DFT results

Pb substituting for Mg in MgSc2Ni (P4/mmm) (1 in 8) was studied in AM05 (remark: doubtful: it includes the strain energy of another functional's geometry), where its substitution energy equals -1.1 eV.
Within DFT-LDA, the Co<sub>3</sub>Ga<sub>2</sub>Al<sub>2</sub> (0001) surface (No. 166) (d<sub>slab</sub> = 19.2 Å) (remark: doubtful: it includes the strain energy of another functional's geometry) is found to have a surface energy of 1.7 J/m2.
Mn<sub>4</sub>Al<sub>4</sub>SiGe<sub>3</sub> (No. 107) was studied in GGA-PBEsol, where its net moment equals 0.5 μB/atom.
The V<sub>O</sub><sup>0</sup> defect (next to 1 Hf and 1 Mo) in Ba<sub>3</sub>Hf<sub>2</sub>MoO<sub>9</sub> (No. 164) (30-atom simulation cell) was studied in r2SCAN meta-GGA, where its largest spin moment on one atom equals 1.659 μB.